[HSE06-D3(BJ)//r2SCAN+rVV10] bare Si0.5Ge0.5(100), with buckled dimers (p(2×2)), etch step CH3Cl(g) → CH3 (on 1 Ge) + Cl (on 1 Si) (CH3Cl breaking its C-Cl bond), 1.22 nm² cell (remark: its k-points omit Γ, so the gap may be too wide; one random arrangement of the alloy): calculated gap of the thin slab with its surface states (before the step) = 0.92 eV, highest occupied level of the slab (before the step, relative to vacuum) = -5.42 eV, lowest unoccupied level of the slab (before the step, relative to vacuum) = -4.51 eV, calculated gap of the thin slab with its surface states (at the transition state) = 0.97 eV, calculated gap of the thin slab with its surface states (with the products adsorbed) = 0.79 eV
[HSE06-D3(BJ)//r2SCAN+rVV10] β-Si3N4(0001) slab capped with 6.0 NH2/nm² and 6.0 NH/nm², etch step (*N)2(*NH)Si(SH) + HCl(g) → (*N)2(*NH)SiCl + H2S(g) (HCl replacing SH), A_cell = 1.50 nm² (remark: the saddle may be that of another motion): calculated gap of the thin slab with its surface states (at the transition state) = 3.64 eV